compound, symmetry, case, functional, remark, S 2p BE shift referenced to the sulfur-on-germanium defect with charge 0 [eV]
diamond-cubic Ge, Fd-3m, "S on Ge's site next to interstitial F, at the measured lattice, charge -1, atom: S with 2 Ge at 2.28 Å and 1 F at 2.78 Å, part of the defect", HSE06 ΔSCF on r2SCAN geometries, "such values missed their lab check, which had only other elements; one k-point can split like atoms by about 0.3 eV", -1.02